1T-PtSe2 [P-3m1], neutral Pt interstitial, 27-atom cell, Se-rich by vdW-DF-C09 (remark: doubtful: it includes the strain energy of another functional's geometry) -> E_f 2.85 eV
CaLa2Te3 [P-3m1], neutral La-on-Ca antisite, 24-atom cell, from the pure elements by WC (remark: doubtful: it includes the strain energy of another functional's geometry) -> E_f 0.30 eV
trigonal Ga₃NiSc₃Si₂ [P31m], neutral Ni_Si, 27-atom host supercell, chemical potentials taken from the elemental phases by PET-OMat-S (machine-learned potential) -> E_f -0.09 eV
alpha-YSF [P4/nmm], (100) surface, 14.9 Å film by SG4 -> EA 3.83 eV